First-principles data

Ti2CoNiSi2 (Pmn21), (100) surface, 3.7 Å film by PW91 => E_vac − EF 4.27 eV
ThTi₂O₆ (C2/c), neutral H interstitial, 36-atom cell by r2SCAN => maximum host-atom displacement 0.288 angstrom
Al₃BN₄ (P4̄2m), neutral Li interstitial, under +2.4% of biaxial strain in the (001) plane, 32-atom cell, from the pure elements by r2SCAN (remark: doubtful: it includes the strain energy of another functional's geometry) => ΔEf 1.44 eV
(0001) rh-In₂O₃ surface, 7.3 Å film by PBE0@PBE => conduction band minimum below the vacuum level 4.57 eV; vs experimental value: In2O3 (Ia-3): electron affinity 4.45 eV
AlNbO₄ (Cmmm) by PBE => cell volume per atom 10.6 Å³ per atom
TiCoNiAl (P4mm) by MACE-MPA-0 (machine-learned potential) => E_f -0.54 eV atom⁻¹
ordered Ta₀.₅Nb₀.₅N (Pmm2), under -1% of biaxial strain in the (010) plane ({11-20} on the underlying hexagonal axes) by PBE => a 2.862 angstrom, length of lattice vector b 2.974 angstrom, c 5.069 angstrom
MgHfZrO₅ (Amm2) by r2SCAN (remark: doubtful: it includes the strain energy of another functional's geometry) => E_f -3.61 eV atom⁻¹
CdZnP₂S₆ (C2) by PBE+D3(BJ) => a 6.057 angstrom, length of lattice vector b 10.49 angstrom, c 6.724 angstrom, density 3.514 g cm⁻³, average nearest-neighbor distance ⟨dNN⟩ 2.159 angstrom, conventional unit cell angle β 107.2 degrees
GeSb₂Se₄ (R3m), ultrathin sheet, 1 layer by HSE06 (remark: doubtful) => ionization potential (IP) 4.99 eV
(110) MgHg₂ surface (I4/mmm), 5.5 Å film by PBEsol (remark: doubtful: it includes the strain energy of another functional's geometry) => specific surface energy 0.47 J/m^2
Ga2SeS (R3m), sheet, 2 layers by PBE => harmonic average of the effective mass of holes over crystal directions 3.366 mₑ
Ga5ScN6 (R3), neutral N interstitial, 24-atom cell, from the pure elements by SevenNet-l3i5 (machine-learned potential) => ΔEf 2.50 eV
YInTeSe (R3m) by PET-OMat-S (machine-learned potential) => cell volume per atom 31.7 Å³ per atom
antifluorite Na₂Se (Fm3̄m) by PBE => a 6.837 angstrom, density 2.596 g cm⁻³, average nearest-neighbor distance ⟨dNN⟩ 2.961 angstrom, shortest interatomic distance 2.961 angstrom; vs experimental value: a = 6.823 Å (antifluorite), density 2.625 g/cm³ (C1)
Lu₄AlGa₃O₁₂ (R3) by MACE-MPA-0 (machine-learned potential) => cell volume per atom 11.6 Å³ per atom